Simulation summary

| compound | system | functional | remark | static electronic polarizability (α_xx + α_yy + α_zz)/3 [Å3] |
|---|---|---|---|---|
| gaseous TaHF3 | name: trifluorohydridotantalum | ωB97M-V without VV10//ωB97X-D3(BJ) | not checked against measurements | 6.28 |
| gaseous Rh(acac)(C4H6) | name: (acetylacetonato)(butadiene)rhodium | ωB97M-V without VV10//ωB97X-D3(BJ) | not checked against measurements | 22.7 |
| gaseous PbO2 | name: lead dioxide | ωB97M-V without VV10//ωB97X-D3(BJ) | not checked against measurements | 6.49 |
| gaseous HfF2(NMe2)2 | name: bis(dimethylamido)difluorohafnium | ωB97M-V without VV10//ωB97X-D3(BJ) | not checked against measurements | 16.0 |
| gaseous Mg(O2CH) | name: (formato)magnesium | ωB97M-V without VV10//ωB97X-D3(BJ) | not checked against measurements | 9.85 |
| gaseous CoCp2 | name: bis(cyclopentadienyl)cobalt | ωB97M-V without VV10//ωB97X-D3(BJ) | not checked against measurements; a ground state's spin is unsure | 18.7 |
| gaseous PbCl | name: lead monochloride | ωB97M-V without VV10//ωB97X-D3(BJ) | not checked against measurements | 9.56 |
| gaseous SeEt2 | name: diethylselenium | ωB97M-V without VV10//ωB97X-D3(BJ) | not checked against measurements | 12.1 |
| gaseous SeHCl | name: chlorohydridoselenium | ωB97M-V without VV10//ωB97X-D3(BJ) | not checked against measurements | 6.54 |
| gaseous Ni(CO)(PF3) | name: carbonyl(trifluorophosphine)nickel | ωB97M-V without VV10//ωB97X-D3(BJ) | not checked against measurements | 10.5 |
| gaseous RhMe2 | name: dimethylrhodium | ωB97M-V without VV10//ωB97X-D3(BJ) | not checked against measurements | 10.1 |
| gaseous SiMe3(Me-amd) | name: (N,N'-dimethylacetamidinato)trimethylsilane | ωB97M-V without VV10//ωB97X-D3(BJ) | not checked against measurements | 19.3 |
| gaseous BCl(NEt2) | name: chloro(diethylamido)boron | ωB97M-V without VV10//ωB97X-D3(BJ) | not checked against measurements | 13.5 |
| gaseous RhOF | name: fluorooxorhodium | ωB97M-V without VV10//ωB97X-D3(BJ) | not checked against measurements | 5.01 |
| gaseous Cu(O2CH)2 | name: bis(formato)copper | ωB97M-V without VV10//ωB97X-D3(BJ) | not checked against measurements | 8.71 |
| gaseous Zn(SH)2 | name: bis(sulfanyl)zinc | ωB97M-V without VV10//ωB97X-D3(BJ) | not checked against measurements | 10.5 |
| gaseous FeS2 | name: iron disulfide | ωB97M-V without VV10//ωB97X-D3(BJ) | not checked against measurements; a ground state's spin is unsure; spin-contaminated | 11.1 |
| gaseous RhCp | name: (cyclopentadienyl)rhodium | ωB97M-V without VV10//ωB97X-D3(BJ) | not checked against measurements | 12.7 |
| gaseous Ga(allyl)Me | name: (allyl)(methyl)gallium | ωB97M-V without VV10//ωB97X-D3(BJ) | not checked against measurements | 13.8 |
| gaseous Zr(OiPr)4 | name: tetraisopropoxozirconium | ωB97M-V without VV10//ωB97X-D3(BJ) | not checked against measurements | 31.4 |
| gaseous SnMe2F | name: fluorodimethyltin | ωB97M-V without VV10//ωB97X-D3(BJ) | not checked against measurements | 10.4 |
| gaseous CdI | name: cadmium monoiodide | ωB97M-V without VV10//ωB97X-D3(BJ) | not checked against measurements | 12.2 |
| gaseous WF6(SMe2) | name: (dimethyl sulfide)hexafluorotungsten | ωB97M-V without VV10//ωB97X-D3(BJ) | not checked against measurements | 14.3 |
| gaseous GeHBr | name: bromogermylene | ωB97M-V without VV10//ωB97X-D3(BJ) | not checked against measurements | 8.48 |
| gaseous SiH2(OH)2 | name: dihydroxysilane | ωB97M-V without VV10//ωB97X-D3(BJ) | not checked against measurements | 5.22 |
| gaseous La(OH)2 | name: dihydroxolanthanum | ωB97M-V without VV10//ωB97X-D3(BJ) | not checked against measurements | 25.7 |
| gaseous GaHCl2 | name: dichlorohydridogallium | ωB97M-V without VV10//ωB97X-D3(BJ) | not checked against measurements | 8.34 |
| gaseous Sn(SMe)4 | name: tetrakis(methanethiolato)tin | ωB97M-V without VV10//ωB97X-D3(BJ) | not checked against measurements | 26.4 |
| gaseous LuOCl | name: chlorooxolutetium | ωB97M-V without VV10//ωB97X-D3(BJ) | not checked against measurements | 7.67 |
| gaseous SiCl2(NH2)2 | name: diaminodichlorosilane | ωB97M-V without VV10//ωB97X-D3(BJ) | not checked against measurements | 10.2 |
| gaseous GaBr3(SMe2) | name: tribromo(dimethyl sulfide)gallium | ωB97M-V without VV10//ωB97X-D3(BJ) | not checked against measurements | 20.8 |
| gaseous SiH3(NCO) | name: (isocyanato)silane | ωB97M-V without VV10//ωB97X-D3(BJ) | not checked against measurements | 7.28 |